* tetragonal Fe₂CoAuN in P4/mmm, #123: r2SCAN ρλ along the worst axis 13.9 ×10⁻¹⁶ Ω m², spin polarization of the current 5 %
* triclinic Bi₂MgCrO₆ in P1̄, #2: r2SCAN+U ρλ along the worst axis 399 ×10⁻¹⁶ Ω m², spin polarization of the current 100 %
* orthorhombic YIn₅ in Cmmm, #65: r2SCAN ρλ along the worst axis 16.1 ×10⁻¹⁶ Ω m²
* orthorhombic SrYMg₆ in Amm2, #38: r2SCAN ρλ along the worst axis 16.3 ×10⁻¹⁶ Ω m²
* tetragonal La₂Ag₃In₄Al in P4̄m2, #115: r2SCAN ρλ along the worst axis 30.4 ×10⁻¹⁶ Ω m²
* Mn3NiP2 in Pmc21: r2SCAN ρλ along the worst axis 199 ×10⁻¹⁶ Ω m², spin polarization of the current 69 %
* tetragonal CrRu₄Al₃ in I4/mmm, #139: r2SCAN ρλ along the worst axis 22.5 ×10⁻¹⁶ Ω m²
* hexagonal Y₂Co₁₂Si₇ in P6̄, #174: r2SCAN ρλ along the worst axis 49.7 ×10⁻¹⁶ Ω m², spin polarization of the current 15 %